First-principles data

CdLuAlSe3Te (space group P1) / MACE-MPA-0 (machine-learned potential) / B_0: 24 GPa
cubic Mg4ZnCd3Hg4 (space group #215), on the lattice of Mg4ZnCd3In4 / PET-OMAD-S (machine-learned potential) / lowest optical-branch frequency at the BZ center (negative for an imaginary mode): 12.48 cm⁻¹
rhombohedral Y4Te3 (space group #166) / DFT (LDA) (remark: without LO-TO splitting) / maximum zone-center phonon frequency (no LO-TO splitting): 196 cm⁻¹
Hf2Ta3NbC6 (space group P-3m1) / AM05 / calculated electronic band gap: 0.00 eV
cubic ScIrRh6 (space group #225) / v2-sregTM / calculated electronic band gap: 0.00 eV
rhombohedral Al5Bi2As2Sb (space group #160) / PET-OMAD-S (machine-learned potential) / lowest optical-branch frequency at the BZ center (negative for an imaginary mode): 27.51 cm⁻¹
kesterite Ag2ZnSnTe4, +1.5% biaxial strain in the (001) plane / DFT (PBEsol) / calculated electronic band gap: 0.00 eV
BaPdO3 (space group P6322) / SCAN / calculated electronic band gap: 2.16 eV
orthorhombic W2CrMo3 (space group #38) / hybrid DFT (HSE06) / average volume per atom: 14.9 Å³ per atom
Mg2Cd2SSe3 (space group P3m1) / HISS / calculated smallest direct gap: 2.712 eV
rhombohedral CuGeAsS (space group #160) / DFT (PBEsol) / electronic density of states near the Fermi level (within about 0.2 eV): 0.087 states/eV per atom / G_VRH: 35.92 GPa / Young's modulus E in the Hill approximation: 93.46 GPa / C11: 132.3 GPa / C12: 61.17 GPa / C13: 40.08 GPa
tetragonal MgSO4 (space group #82), -1% uniaxial strain along [001] / DFT (r2SCAN) / elastic strain energy: 0.125 meV per atom / axial stress under uniaxial loading (tensile positive): -0.161 GPa